Calculated properties

Compound & Symmetry & Method & v$_{t}$ (polycrystal) [km/s] & Elastic-constant Debye temperature T$_{D}$ [K] \\
\hline
Ca5S4Se & C2/m & DFT (LDA) & 3.830 & 447.5 \\
Ca$_{6}$La$_{3}$SrBaK & #107 & DFT (PBEsol) & 1.699 & 160.5 \\
Hf$_{2}$Lu$_{2}$O$_{7}$ & #12 & DFT (PBEsol) & 1.833 & 247.7 \\
NbYO$_{4}$ & #65 & DFT (PBEsol) & 3.862 & 546.1 \\
ZnMgGeSe$_{2}$S$_{2}$ & #5 & DFT (r2SCAN) & 2.437 & 281.9 \\
Au$_{2}$GaScO$_{6}$ & #10 & MACE-MPA-0 (machine-learned potential) & 2.420 & 344.5 \\
AlGaZnSeTe$_{3}$ & #1 & DFT (PBEsol) & 2.031 & 220.4 \\
AlGa$_{2}$PSb$_{2}$ & #44 & DFT (PBEsol) & 2.699 & 302.7 \\
Hf$_{2}$SrBa$_{3}$S$_{8}$ & #5 & hybrid DFT (HSE06) & 1.692 & 180.5 \\
Hf2NbIrO8 & Cmm2 & DFT (r2SCAN) & 3.165 & 462.9 \\
Ru$_{2}$Ge & #71 & DFT (PBEsol) & 2.303 & 320.6 \\
In$_{6}$Zn$_{3}$HfLa$_{2}$ & #12 & PET-MAD-S 1.6 (machine-learned potential) & 1.837 & 213.5 \\